Nb4Al2CN (space group P-3m1)
functional: r2SCAN meta-GGA
near-Fermi-level density of states (DOS, window half-width ≈ 0.2 eV): 0.310 states/eV per atom
VRH shear modulus G: 117.1 GPa
E_Hill: 293.2 GPa
elastic constant C11: 328.2 GPa
elastic constant C12: 128.5 GPa
elastic constant C13: 131.8 GPa